Calculations on tetragonal CaNi₂Al₂ in #139 (wavelength: 555, thickness: 10) with DFT (PBEsol) yield a yellowness (b*) of 9, a CIELAB chroma C*_ab of 9, a solar absorptance of a flat surface of 30 %, a visible light transmission (VLT) at 10 nm film thickness of 33 %, a spectral bandwidth of optical hyperbolicity of 0.00 eV and a reflectance difference between polarizations at 555 nm of 6 points.
Calculations on Nb2CuC in P63/mmc (wavelength: 800, thickness: 10) with DFT (PBEsol) yield a yellowness (b*) of -1, a CIELAB chroma C*_ab of 7, a solar absorptance of a flat surface of 44 %, a visible light transmission (VLT) at 10 nm film thickness of 27 %, a spectral bandwidth of optical hyperbolicity of 0.00 eV and a reflectance difference between polarizations at 800 nm of 10 points.
With DFT (PBEsol), we obtain for tetragonal V₃Si₂ in #127 (wavelength: 633, thickness: 10) a yellowness (b*) of 1, a CIELAB chroma C*_ab of 2, a solar absorptance of a flat surface of 43 %, a visible light transmission (VLT) at 10 nm film thickness of 22 %, a spectral bandwidth of optical hyperbolicity of 0.00 eV and a reflectance difference between polarizations at 633 nm of 6 points.
Calculations on monoclinic Y₂Mo₃Sn₄ in #14 (wavelength: 190, thickness: 10) with r2SCAN meta-GGA yield a yellowness (b*) of 2, a CIELAB chroma C*_ab of 2, a solar absorptance of a flat surface of 49 %, a visible light transmission (VLT) at 10 nm film thickness of 24 %, a spectral bandwidth of optical hyperbolicity of 0.00 eV and a reflectance difference between polarizations at 190 nm of 5 points.